Calculations on Mo2IrNiSi2 (F-43m) (at 2 GPa) with vdW-DF yield a density of states within about 0.4 eV of the Fermi level of 0.960 states/eV per atom.
With DFT-HSE06, we obtain for ordered In0.6Ga0.4Sb (I-4m2) (+1.5% shear strain between [110] and [001]) a calculated smallest direct gap of 0.260 eV.